a-InGaZnO₄ (cooling rate 270 K/ps), O atom (neighbours Zn at 1.98 Å (which has 5 O), In at 2.05 Å (4 O), In at 2.13 Å (5 O); 2.74 Å from the defect) at interstitial H (charge -1; as H on metal; nearest metals Zn at 1.7 Å, In at 1.9 Å, Ga at 2.9 Å, In at 3.1 Å and Ga at 3.5 Å) by r²SCAN ΔSCF (remark: not checked against measurements; a learned potential made the glass; usually not the lowest form at this charge; includes a lasting rearrangement of the glass; without the cell's charged background, about 0.2 eV higher per unit of positive charge) => O 1s core-level shift (CLS) from the mean O binding energy in the pristine film -1.06 eV